Relaxed structures from a DFT study of Sc on Al's site next to Y on Al's site in AlN (P63mc)

They can include metastable forms, forms that only their symmetry keeps from distorting, and reference structures, such as a clean host or a free molecule. Many lattices were held, and may come from another functional. Learned potentials proposed many of the starting structures, and made any amorphous part.

A supercell with the defect (78 Al, 80 N, 1 Sc and 1 Y atoms, charge -1, net moment 1 μB), relaxed in HSE06:
160
Lattice="-12.4285 0 0 6.2142 -5.3817 9.9579 -1.5536 13.4542 0" pbc="T T T"
Al -12.444 1.823 0.008
Al -10.871 4.489 0
Al -7.745 4.503 0.005
Al -4.68 4.495 0
Al -1.565 4.495 0.002
Al -9.304 7.149 0.005
Al -3.126 7.146 0.005
Al -12.419 7.152 0.004
Al -6.216 7.173 0.002
Al -6.222 12.547 -0.001
N -7.769 -0.901 1.897
N -4.665 -0.895 1.903
N -9.327 1.794 1.894
N -6.218 1.786 1.895
N -3.107 1.8 1.9
N 0.001 1.822 1.939
N -10.872 4.491 1.904
N -7.762 4.487 1.909
N -4.665 4.486 1.904
N -1.561 4.492 1.905
N -9.314 7.167 1.908
N -6.215 7.172 1.907
N -3.113 7.171 1.907
N 0.002 7.174 1.904
N -10.87 9.865 1.899
N -7.766 9.866 1.904
N -4.665 9.865 1.907
N -1.552 9.872 1.895
N -1.578 -0.895 2.092
N -10.854 -0.895 2.183
Al -7.776 0.893 2.485
Al -4.657 0.896 2.488
Al -1.547 0.916 2.536
Al -9.324 3.588 2.482
Al -6.211 3.578 2.48
Al -3.106 3.591 2.49
Al -0.002 3.608 2.499
Al -10.872 6.28 2.491
Al -7.762 6.278 2.503
Al -4.665 6.278 2.497
Al -1.555 6.281 2.487
Al -9.319 8.964 2.483
Al -6.213 8.966 2.489
Al -3.106 8.974 2.481
Al -0.001 8.975 2.483
Al -7.767 11.666 2.484
Al -4.684 11.656 2.53
Al -10.884 0.927 2.565
Al -10.845 11.646 2.56
Al -1.566 11.663 2.576
N -9.289 -1.805 4.442
N -6.214 -1.78 4.378
N -3.132 -1.796 4.42
N -7.771 0.896 4.39
N -4.658 0.897 4.392
N -1.553 0.923 4.432
N -9.325 3.583 4.373
N -6.208 3.573 4.368
N -3.103 3.59 4.388
N -0.002 3.607 4.401
N -7.762 6.279 4.409
N -4.663 6.277 4.399
N -1.552 6.279 4.382
N 1.556 6.28 4.388
N -9.324 8.968 4.378
N -6.212 8.966 4.391
N -3.102 8.969 4.376
N -0.003 8.969 4.381
N -0.011 -1.816 4.463
N 1.551 0.932 4.451
Al -7.764 4.46 4.944
Al -7.773 9.88 4.948
Al -7.756 -0.894 5.003
Al -4.669 -0.896 4.995
Al -1.564 -0.892 4.976
Al 1.558 -0.895 4.958
Al -9.315 1.801 5
Al -6.214 1.787 4.978
Al -3.112 1.8 4.993
Al -0.004 1.818 5.01
Al -4.662 4.471 4.964
Al -1.555 4.491 4.984
Al 1.559 4.485 4.977
Al -9.327 7.182 4.979
Al -6.208 7.18 5
Al -3.1 7.179 4.963
Al -0.001 7.177 4.971
Al -4.65 9.869 4.968
Al -1.555 9.852 5.003
Al 1.548 9.86 4.982
N -6.225 -3.557 6.82
N -3.073 -3.569 6.845
N -7.765 4.426 6.813
N -4.659 4.453 6.85
N -3.086 7.182 6.848
N 0 -3.599 6.897
N 3.079 -3.576 6.859
N -7.765 -0.893 6.896
N -4.663 -0.898 6.892
N -1.552 -0.887 6.881
N 1.55 -0.891 6.874
N -6.211 1.779 6.877
N -3.109 1.79 6.888
N -0.002 1.805 6.9
N 3.111 1.786 6.891
N -1.554 4.485 6.884
N 1.562 4.473 6.868
N -9.335 7.195 6.877
N -6.199 7.188 6.921
N -0.003 7.179 6.861
Al -7.788 6.217 7.383
Al -4.608 6.242 7.433
Al -6.209 9.05 7.407
Al 3.098 9.022 7.426
Al -6.216 -1.791 7.495
Al -3.097 -1.783 7.468
Al 0 -1.792 7.455
Al 3.097 -1.785 7.463
Al -7.766 0.897 7.481
Al -4.659 0.893 7.478
Al -1.551 0.899 7.472
Al 1.55 0.895 7.466
Al -6.213 3.574 7.461
Al -3.103 3.58 7.477
Al 0.004 3.594 7.482
Al 3.109 3.579 7.474
Al -1.546 6.281 7.47
Al 1.536 6.266 7.465
Al -3.109 8.964 7.466
Al 0.002 8.964 7.472
N -4.63 -4.168 9.238
N -7.851 6.017 9.185
N 4.614 -4.259 9.271
N -4.435 6.131 9.274
N 1.426 6.2 9.323
N -1.562 -4.493 9.371
N 1.548 -4.484 9.374
N -0.002 -1.8 9.368
N -6.225 -1.738 9.388
N -3.07 -1.728 9.369
N 3.077 -1.743 9.366
N -4.65 0.895 9.376
N -1.539 0.894 9.373
N 1.536 0.89 9.37
N 4.656 0.903 9.379
N -6.19 3.543 9.366
N -3.071 3.534 9.373
N 3.073 3.526 9.373
N -0.009 3.565 9.377
N -1.528 6.272 9.366
Al -3.079 -3.504 9.942
Al 3.076 -3.526 9.947
Al -4.615 4.429 9.944
Al 4.644 4.386 9.941
Al -3.058 7.149 9.948
Y -6.233 7.23 9.925
Sc 3.147 7.248 9.95
Al -0.005 -3.595 9.951
Al -1.546 4.479 9.953
Al 1.537 4.468 9.952
